Simulation summary

| Crystal | Symmetry | System | Functional | Remark | Result |
|---|---|---|---|---|---|
| the reaction Ni(CH2CHCH2)(Cp)* → Ni(CH2CHCH)(Cp)* + H* on Ni/Si-terminated NiSi(010) (axes b < a < c) | - | - | harmonic transition-state theory on optB88-vdW//rev-vdW-DF2 | the same calculation in rev-vdW-DF2 missed its lab check on barriers | log10 k_fwd (s⁻¹) at 200 °C 5.6; log10 k_fwd (s⁻¹) at 300 °C 6.9; log10 k_fwd (s⁻¹) at 400 °C 7.9; log10 of the reactive uptake coefficient per gas-surface collision at T = 300 °C 0.0 |
| intermetallic Cu₂Al₃ | #164 | freestanding 0.78 nm thick membrane with (10-10) surface orientation, made, thickness 7 atomic layers, two Al-terminated surfaces, T = 300 K, I ∥ [0001] | PBEsol on rescaled r²SCAN geometries | not checked against measurements | ballistic conductance divided by width (G_b/W) 5.24 G₀/nm; ballistic conductance per unit cross-sectional area 0.520 ×10¹⁵ S/m²; area-normalized ballistic conductance relative to bulk 0.909; fraction of bulk conductivity at the same constant scattering time 0.635 |
| monoclinic HfO2 | P21/c | Lu on Hf's site next to Zr on Hf's site, charge +1, spin 1, about C1 symmetry, nucleus: Hf with 7 O at 2.04 to 2.20 Å, 2.11 Å from the atom with the most spin | HSE06 | - | Voronoi spin population of the atom -0.017 electrons; spin-up minus spin-down s occupation in the atom's PAW sphere -0.001 electrons; p contribution to the site's PAW-sphere spin magnetisation -0.001 electrons; integrated d spin density inside the atomic PAW sphere -0.018 electrons |
| aqueous GeH(SiH₃)₂-OH + HCl reaction (Ge–O cleavage, SiGe cluster model) | - | 3 additional explicit water molecules, 1 M preassociated etchant, associative pathway | LC-ωPBE-D3(BJ)/SMD//B3LYP-D4 | this method missed its lab check | relative Gibbs energy of the pre-reactive complex (25 °C, separated reactants as zero) 8.3 kJ/mol; free energy of activation from the separated reactants to the first transition state at 25 °C (Ge–Cl bond formation with 2 hydrogen transfers) 15.5 kJ/mol; Gibbs free energy change for forming the intermediate adduct from the separated reactants at 25 °C -12.9 kJ/mol; product-complex free energy at 25 °C, referenced to the free reactants -13.6 kJ/mol |
| interstitial H in amorphous In-W oxide (In:W = 5:1) | - | mean over 9 sites with 2 In around the site | HSE06 | a learned potential made the glass; probably too shallow; leaves out levels buried in the valence band | occupied Kohn-Sham level of H relative to the CBM, charge state -1 -2.52 eV |
| bare (110)-oriented tungsten surface | - | Si atom (bonded to 2 H and 2 I, and to 4 W of the surface) of intact adsorbed SiH2I2, adsorbate coverage of 0.88 per nm² | PBEsol ΔSCF on r²SCAN+rVV10 geometries | its lab check passed, but had no case like this; at best metastable, as a reacted form is lower | Si 2p3/2 BE (vs. E_F, one-point calibration to experiment) 100.36 eV |
| quartz (SiO₂) | #154 | Zr_Si-N_O associate, charge +2, spin 1/2, about C1 symmetry, nucleus: Si with 4 O at 1.58 to 1.74 Å, 2.74 Å from the atom with the most spin | r²SCAN on HSE06 geometries | the isotropic part lacks core polarization | isotropic HFCC of ²⁹Si 6.47 MHz; anisotropic ²⁹Si hyperfine constant b (A∥ = a + 2b) -1.08 MHz |
| SiH3 adsorbed on Si-terminated tetragonal WSi2(112) precovered with 12.9 O per nm² | - | 1.24 nm² cell | rev-vdW-DF2 | the surface itself rearranges; may include a further rebuilding of the surface | q_Bader(ads) -0.03 e; ΔWF on adsorption -0.21 eV; largest harmonic frequency of the adsorbed species 2183 cm^-1 |
| bixbyite In₂O₃ | #206 | W_In-C_O associate, charge state +1, at the In site coordinated by 6 O at 2.13–2.23 Å | r2SCAN | - | q_Bader(O) for one atom 3.3 Å from the defect center -1.29 e; q_Bader(O) for one atom 3.5 Å from the defect center -1.27 e; q_Bader(O) for one atom 3.6 Å from the defect center -1.28 e; mean Bader charge on 3 O atoms at 3.7 Å from the defect centre -1.28 e; q_Bader(In) for one atom 3.7 Å from the defect center 1.93 e; q_Bader(O) for one atom 3.8 Å from the defect center -1.28 e |
| monoclinic ZrO₂ | - | N_O-Ge_Zr associate, charge 0, spin 1/2, on the O site with 3 Zr at a mean 2.09 Å, about C1 symmetry, nucleus: Zr with 6 O at 2.05 to 2.31 Å and 1 N at 2.25 Å, 2.25 Å from the atom with the most spin | HSE06 | this charge is never the stable one; the isotropic part lacks core polarization | ⁹¹Zr anisotropic hyperfine coupling constant b (A∥ = a + 2b) 0.74 MHz |
| H interstitial in amorphous In-Nb-O (In:Nb = 5:1) | - | charge -1, hydroxyl O bonded to In at 2.16, 2.25 and 2.28 Å, next O at 1.82 Å from H | r2SCAN | a learned potential made the glass; this method's wavenumbers just missed their lab check | harmonic O–H bond-stretching wavenumber 3358 cm^-1; d(O–H) 0.985 Å; Bader charge on H 0.62 e |
| gaseous AlMe2(SiCl3) | - | name: dimethyl(trichlorosilyl)aluminium | G0W0@ωB97X-D3(BJ)//ωB97X-D3(BJ) | not checked against measurements | electron binding energy of occupied level 2, numbered downward from the highest with degenerate levels taken together 10.8 eV; electron binding energy of occupied level 3, numbered downward from the highest with degenerate levels taken together 11.5 eV; electron binding energy of occupied level 4, numbered downward from the highest with degenerate levels taken together 11.8 eV; electron binding energy of occupied level 5, numbered downward from the highest with degenerate levels taken together 12.5 eV; electron binding energy of occupied level 6, numbered downward from the highest with degenerate levels taken together 12.8 eV; electron binding energy of occupied level 7, numbered downward from the highest with degenerate levels taken together 14.2 eV |
| InN | P63mc | wurtzite structure, in shear on (0001) along [1-100], other stresses relaxed | RPBE | not checked against measurements | shear strain (engineering) at peak stress 35 % |
| AlCp adsorbed on Al/Cu-terminated θ-CuAl2(101) | - | - | optB88-vdW//rev-vdW-DF2 | the same calculation in rev-vdW-DF2 missed its lab check | formation energy (against AlCp(g)) -1.56 eV; E_form (ref. Al(s), CH₄(g), H₂(g)) 5.02 eV |
| zinc-blende SiGe | F-43m | Hg on Si's site, an ordered alloy, charge +1, spin 3/2, about Td symmetry, nucleus: Si with 4 Ge at 2.40 Å, 7.87 Å from the atom with the most spin, mean of 12 alike | PBEsol on HSE06 geometries | the ground state is unsure; probably depends on the cell's size; sensitive to the k-mesh | Voronoi spin population of the atom 0.018 electrons |
| corundum (Al₂O₃) | - | Si_Al-Hf_Al associate, most stable configuration of each charge state | DD-r²SCAN | the pair may not be bound; not checked against measurements | P_min (q = +2, E_F at VBM), lowest principal value of the elastic dipole tensor P_ij (P > 0 for expansion) 8.3 eV; intermediate principal component of the defect elastic dipole in charge state +2, Fermi energy at the valence-band maximum, positive for a defect that expands the host 11.3 eV; most positive principal value of the elastic dipole tensor for charge state +2, Fermi level pinned at the VBM (positive for an expansive defect) 23.7 eV |